First-principles data

r²SCAN run on MgAg₄Al₂ [R-3m, No. 166], (0001) surface plane, 20.8 Å film finished: density of states N(E) averaged over approximately EF ± 0.2 eV = 0.260 states/eV per atom
GGA-PBEsol run on PtPb₂ [I4/mcm, No. 140], (100) surface plane, 13.9 Å film finished: surface energy = 0.52 J/m²
r²SCAN run on Zn₃In₂Ge₃N₈ [Cmm2, No. 35], neutral indium vacancy (V_In) (site 2 of 2), 32-atom cell finished: average outward relaxation of the first-neighbor shell around the defect = 0.048 Å, maximum host-atom displacement Δr_max = 0.130 Å
HSE run on Nb₃Ru₄Al [P4/mmm, No. 123] finished: density of states N(E) averaged over approximately EF ± 0.2 eV = 0.505 states/eV per atom
MACE-MPA-0 (machine-learned potential) run on MoFe₄ [I4/m, No. 87], (101) surface plane, 7.9 Å film finished: surface energy = 2.92 J/m²
GGA-PBEsol run on Ru₂Ni₃Cu₂ [R-3m, No. 166], (11-20) surface plane, 3.9 Å film finished: surface energy = 2.55 J/m²
HSE run on Ag₃AsS₄ [Pmn2₁, No. 31], gallium at the arsenic position (Ga_As), 1 in 4 (remark: doubtful: it includes the strain energy of another functional's geometry) finished: substitution energy E_sub = 0.50 eV
HSE run on Sc2Ru12P7 [P-6], Cl substituting for P (7-fold site), 1 in 14 finished: density of states N(E) averaged over approximately EF ± 0.4 eV = 0.231 states/eV per atom
r2SCAN+SOC run on Pt₂B [P6₃/mmc, No. 194], cadmium at the platinum position (Cd_Pt), 1 in 16 finished: substitution energy E_sub = -0.05 eV
HSE run on YAgSe₂ [P-42₁m, No. 113] finished: calculated Eg^dir = 1.861 eV
HSE run on Ta5Ti3C8 [C222], neutral Ti vacancy (site 2 of 2), 32-atom cell, from the pure elements (remark: doubtful: it includes the strain energy of another functional's geometry) finished: defect formation energy = 6.36 eV
SOGGA run on LuLi₂Ag₃ [P-3m1, No. 164] finished: ΔEf = -0.14 eV per atom